Q: What does rev-vdW-DF2 give for CH₂NH* dissociation to CHNH* + H* at the (0001) surface of ruthenium (remark: not checked against measurements)?
A: The energy change of the surface reaction, each species adsorbed on its own is -0.48 eV.

Task: estimate the r2SCAN ΔSCF on r2SCAN+rVV10 geometries result for a surface Al atom (bonded to 3 O, and to C of the adsorbate; 0.5 Å above the adsorbate-free surface's top heavy atom; one of 2 alike) beside reacted GaMe3 (split into CH3Ga (on O) and 2 × CH3 (on Al)) on bare, unpassivated (0001) surface of the α polymorph of Al₂O₃ (coverage 0.73 per nm²) (remark: its lab check passed, but had no case like this; its calibration, in a metal, may not carry over; other products may be lower).
Answer: Al 2p3/2 binding energy (referenced to the vacuum level of the adsorbate-free surface, calibrated to one measured line) 77.60 eV

Q: What does LAK on r2SCAN geometries give for an O atom (bonded to 2 In and 2 Zn at 2.04 to 2.22 Å) in low-density a-InGaZnO₄ model with ρ = 5.53 g·cm⁻³ (defect-free, quenched sample 2) (remark: such values missed their lab check; a learned potential made the glass; the sign means little, as η is near 1)?
A: The electric quadrupole coupling constant C_Q of the O-17 nucleus is 2.65 MHz.

Q: What does HSE06-D3(BJ)//r2SCAN+rVV10 give for the reaction MoO2Cl2 → MoO2Cl* + Cl* at a full inhibitor layer of (dimethylamino)trimethylsilane (bound by SiMe3(NMe2) + H* → SiC3H9* + C2H7N; 2.5 per nm²) on a-HfO₂ with an OH site density of 6.7 sites/nm² (1.19 nm² cell) (remark: not checked against measurements; one patch of a glass that a learned potential made)?
A: The TS energy relative to separated reactants is -0.12 eV, the activation barrier from the adsorbed state is 1.31 eV and the increase in TS energy caused by the inhibitor, relative to the uninhibited surface, each at its best site is 1.72 eV.

Task: estimate the r2SCAN+rVV10 result for the etch step (*Si)Ge(OH)3 + HF(g) + H2O(g) → *SiH + GeF(OH)3(g) + H2O(g) (HF breaking the last Ge-Si back bond, with H2O as the proton's relay) on H-terminated Si(111) with one H per top-layer Si atom (1.15 nm² cell).
Answer: product-state length of the new Si-H bond 1.50 Å

Q: What does r2SCAN on r2SCAN+rVV10 geometries give for a surface Ir atom (bonded to 9 Ir, and to Br of the adsorbate; 1.2 Å below the adsorbate-free surface's top heavy atom; one of 2 alike) beside reacted Br2 (split into 2 × Br (on Ir)) on Ir(111)-(2×2) with 0.25 ML of O in fcc sites (coverage 0.98 per nm²) (remark: other products may be lower)?
A: The net Bader charge of the iridium atom in the ground state is 0.07 e and the Bader charge of Ir with the core hole (hole charge included) is -0.11 e.

Q: What does r2SCAN+rVV10 give for α-cristobalite SiO₂(101) with 4.9 Si-CH₃ per nm² and adsorbed SF₆ (coverage 0.61 per nm², intact)?
A: The shortest nonbonded F···O distance between adsorbate F and surface O is 2.90 Å and the largest S-F bond length change upon adsorption is -0.003 Å.

Task: estimate the PBEsol (partly with r2SCAN force constants) + T-matrix and Boltzmann transport result for substitutional Mg on the Ge site in zinc-blende Ge₀.₅Si₀.₅ (ordered model, charge -2, no free-carrier scattering, 1e20 defects/cm³) (remark: the same calculation in r2SCAN missed its lab check on dopants that give free carriers; the change in the bonds probably reaches beyond the atoms calculated; the real, disordered material conducts heat much less well).
Answer: lattice thermal conductivity (T = 300 K, boundary mean free path Λb = 20 nm) 7.00 W/m·K, lattice thermal conductivity (T = 300 K, boundary mean free path Λb = 100 nm) 13.9 W/m·K and lattice thermal conductivity (T = 300 K, boundary mean free path Λb = 1000 nm) 24.6 W/m·K

Task: estimate the r2SCAN+rVV10 on rescaled rev-vdW-DF2 geometries result for a single Ga_Si defect 4.1 Å beneath the Si-terminated NbSi₂(101̄2) surface (remark: the same calculation in rev-vdW-DF2 missed its lab check on pure metals).
Answer: substitutional impurity formation energy (μ_Ga set by gaseous GaH₃ minus 3/2 H₂, μ_Si by bulk solid Si) -1.05 eV

Task: estimate the B2GP-PLYP-D3(BJ)//ωB97X-D3(BJ) result for the gas-phase dissociation TaF(NH2) → TaF + NH2 (remark: not checked against measurements; a ground state's spin is unsure; spin-contaminated).
Answer: bond dissociation energy D_0 4.56 eV

Q: What does ωB97M-V//ωB97X-D3(BJ) give for the gas-phase dissociative ionization e⁻ + SiClI → SiI + Cl⁺ + 2 e⁻ (remark: not checked against measurements)?
A: The thermodynamic threshold (T = 0 K) is 17.38 eV.

Q: What does RPBE-D3//r2SCAN+rVV10 give for Ti(OMe)4 adsorbed on β-Si3N4(0001) with 6.0 NH2 and 6.0 NH per nm² (coverage 0.67 per nm², intact) (remark: not checked against measurements; counts from the monomer, though the vapour can be largely dimers)?
A: The adsorbate binding energy Eb (more negative = stronger binding) is -0.96 eV.

Q: What does r2SCAN with half a core hole give for an O atom (neighbours Ga at 1.97 Å (which has 5 O), In at 2.10 Å (5 O), In at 2.29 Å (5 O), In at 2.33 Å (5 O)) in a-In-Ga-O (cation ratio In:Ga = 1:1) (defect-free, quenched sample 1, rearranged to a lower form, 1 eV broadening, energy scale calibrated to ZnO's measured peak) (remark: such values missed their lab check; a learned potential made the glass)?
A: The oxygen K-edge photoabsorption onset (defined by σ reaching 0.25 Mb) is 531.61 eV, the O K-edge XAS centroid (528–548 eV) is 538.61 eV, the X-ray absorption peak energy Ep (O K edge, 1st of 3 peaks) is 533.0 eV, the O K-edge XAS peak position (peak 2 of 3) is 535.1 eV and the O K-edge photoabsorption peak location (no. 3 of 3) is 539.4 eV.

Task: estimate the PBEsol on rescaled r2SCAN geometries result for an unsupported 0.67-nm-thick nanosheet with (110) faces, made of W (Im3̄m) (3 atomic layers, with 7 F atoms/nm² adsorbed in an ordered layer on the top face, 300 K, current along [001]) (remark: not checked against measurements).
Answer: conductance per unit width in the ballistic limit (Fermi energy shifted by -0.2 eV) 11.3 G₀/nm, conductance per unit width in the ballistic limit (Fermi energy shifted by -0.1 eV) 9.58 G₀/nm, conductance per unit width in the ballistic limit (Fermi energy shifted by +0.1 eV) 8.94 G₀/nm and conductance per unit width in the ballistic limit (Fermi energy shifted by +0.2 eV) 9.48 G₀/nm

Q: What does r2SCAN on r2SCAN+rVV10 geometries give for reacted AlMe2(OiPr) (split into C4H10AlO (on Mo) and CH3 (on Mo)) on pristine Mo(110) (coverage 0.89 per nm²) (remark: other products may be lower)?
A: The Φ_(surface+adsorbate) is 3.68 eV.

Task: estimate the hybrid DFT (HSE06) result for Sb-doped wurtzite GaN with Sb on 4.17% of cation sites (stress-free, one quasi-random Ga46Sb2N48 cell) (remark: the same calculation in r2SCAN+rVV10 missed its lab check).
Answer: electronic dielectric constant in the basal plane 5.41 and electronic dielectric constant along [0001] 5.56